{"formula": "TlCuFe2Se2S2", "sg": "Ccc2", "xc": "r²SCAN", "site magnetic moment (max.) [μB]": 3.31, "magnetic polarization J [T]": 0.00, "FM stabilisation energy against the most favourable competing order [meV per magnetic atom]": -403}
{"formula": "BaMnTaO5", "sg": "P4/mmm", "xc": "r2SCAN+U", "site magnetic moment (max.) [μB]": 3.24, "magnetic polarization J [T]": 0.00, "FM stabilisation energy against the most favourable competing order [meV per magnetic atom]": -83}
{"formula": "BeNiAlO4", "sg": "Pnma", "xc": "r2SCAN+U", "site magnetic moment (max.) [μB]": 0.96, "magnetic polarization J [T]": 0.20, "FM stabilisation energy against the most favourable competing order [meV per magnetic atom]": 4}
{"formula": "Ni3PdPtCu3", "sg": "P4mm", "xc": "LDA", "remark": "the magnetic order is undecided", "site magnetic moment (max.) [μB]": 0.50, "magnetic polarization J [T]": 0.00, "modulus of the electron spin polarization P(EF) [%]": 0.00, "FM stabilisation energy against the most favourable competing order [meV per magnetic atom]": -1}
{"formula": "KMn2Zn2P3", "sg": "R-3m", "xc": "r²SCAN", "site magnetic moment (max.) [μB]": 3.90, "magnetic polarization J [T]": 0.00, "FM stabilisation energy against the most favourable competing order [meV per magnetic atom]": -224.6}
{"formula": "Zn3CoO4", "sg": "P3m1", "xc": "r2SCANh", "site magnetic moment (max.) [μB]": 2.45, "magnetic polarization J [T]": 0.00, "FM stabilisation energy against the most favourable competing order [meV per magnetic atom]": -51}
{"formula": "EuNb2V2", "sg": "P2_1/c", "xc": "r²SCAN", "site magnetic moment (max.) [μB]": 7.28, "magnetic polarization J [T]": 0.00, "modulus of the electron spin polarization P(EF) [%]": 0.00, "FM stabilisation energy against the most favourable competing order [meV per magnetic atom]": -34}
{"formula": "MnCuZnP2", "sg": "Cm", "xc": "r2SCAN+rVV10", "site magnetic moment (max.) [μB]": 3.81, "magnetic polarization J [T]": 0.00, "modulus of the electron spin polarization P(EF) [%]": 0.00, "FM stabilisation energy against the most favourable competing order [meV per magnetic atom]": -52}
{"formula": "NbMnSi", "sg": "Pnma", "xc": "r²SCAN", "site magnetic moment (max.) [μB]": 2.39, "magnetic polarization J [T]": 0.58, "modulus of the electron spin polarization P(EF) [%]": 27, "FM stabilisation energy against the most favourable competing order [meV per magnetic atom]": 41}
{"formula": "HfTiMnNiSi2", "sg": "P21/m", "xc": "r2SCAN+rVV10", "site magnetic moment (max.) [μB]": 2.83, "magnetic polarization J [T]": 0.00, "modulus of the electron spin polarization P(EF) [%]": 0.00, "FM stabilisation energy against the most favourable competing order [meV per magnetic atom]": -69}
{"formula": "Ni3Pd5Ag", "sg": "I4mm", "xc": "r²SCAN", "site magnetic moment (max.) [μB]": 1.11, "magnetic polarization J [T]": 0.36, "modulus of the electron spin polarization P(EF) [%]": 54, "FM stabilisation energy against the most favourable competing order [meV per magnetic atom]": 5}
{"formula": "Cs2NaLuAl2V8Si14O46", "sg": "P1", "xc": "r2SCAN+U+rVV10", "remark": "the magnetic order is undecided", "site magnetic moment (max.) [μB]": 1.55, "magnetic polarization J [T]": 0.04, "FM stabilisation energy against the most favourable competing order [meV per magnetic atom]": -8}
{"formula": "TiCu2", "sg": "I4/mmm", "xc": "r²SCAN", "site magnetic moment (max.) [μB]": 0.51, "magnetic polarization J [T]": 0.00, "modulus of the electron spin polarization P(EF) [%]": 0.00, "FM stabilisation energy against the most favourable competing order [meV per magnetic atom]": -13.3}
{"formula": "AgAu(OH)2", "sg": "P1", "xc": "r2SCAN+rVV10", "site magnetic moment (max.) [μB]": 0.16, "magnetic polarization J [T]": 0.00, "modulus of the electron spin polarization P(EF) [%]": 22, "FM stabilisation energy against the most favourable competing order [meV per magnetic atom]": 15}
{"formula": "Ti3MoFe4", "sg": "Im-3m", "xc": "r²SCAN", "site magnetic moment (max.) [μB]": 2.01, "magnetic polarization J [T]": 0.36, "modulus of the electron spin polarization P(EF) [%]": 14}
{"formula": "PbFe2O4", "sg": "P21", "xc": "HSE", "site magnetic moment (max.) [μB]": 3.74, "magnetic polarization J [T]": 0.00, "FM stabilisation energy against the most favourable competing order [meV per magnetic atom]": -288}
{"formula": "WMo2N3", "sg": "P-31m", "xc": "r²SCAN", "site magnetic moment (max.) [μB]": 1.09, "magnetic polarization J [T]": 0.00, "modulus of the electron spin polarization P(EF) [%]": 0.00, "FM stabilisation energy against the most favourable competing order [meV per magnetic atom]": -94}
{"formula": "TiNb2O4", "sg": "Amm2", "xc": "r2SCAN+U", "site magnetic moment (max.) [μB]": 0.63, "magnetic polarization J [T]": 0.00, "modulus of the electron spin polarization P(EF) [%]": 0.00, "FM stabilisation energy against the most favourable competing order [meV per magnetic atom]": -38}
{"formula": "Ti7Ge", "sg": "C2/m", "xc": "r²SCAN", "site magnetic moment (max.) [μB]": 0.50, "magnetic polarization J [T]": 0.00, "modulus of the electron spin polarization P(EF) [%]": 1}
{"formula": "KSr2Ni2O6", "sg": "C2/c", "xc": "r2SCANh", "site magnetic moment (max.) [μB]": 1.99, "magnetic polarization J [T]": 0.00, "FM stabilisation energy against the most favourable competing order [meV per magnetic atom]": -6}
{"formula": "YCu3InTc3O12", "sg": "R-3", "xc": "r2SCAN+U", "site magnetic moment (max.) [μB]": 1.60, "magnetic polarization J [T]": 0.32, "FM stabilisation energy against the most favourable competing order [meV per magnetic atom]": -153}
{"formula": "Al3O5", "sg": "P-1", "xc": "r²SCAN", "site magnetic moment (max.) [μB]": 0.59, "magnetic polarization J [T]": 0.00, "FM stabilisation energy against the most favourable competing order [meV per magnetic atom]": -5}
{"formula": "Cu20Zn3Be7O40", "sg": "P3m1", "xc": "r²SCAN", "remark": "the magnetic order is undecided", "site magnetic moment (max.) [μB]": 1.00, "FM stabilisation energy against the most favourable competing order [meV per magnetic atom]": -40}
{"formula": "Mn2Sc2S5", "sg": "C2/m", "xc": "r2SCAN+rVV10", "site magnetic moment (max.) [μB]": 4.29, "magnetic polarization J [T]": 0.00, "FM stabilisation energy against the most favourable competing order [meV per magnetic atom]": -24}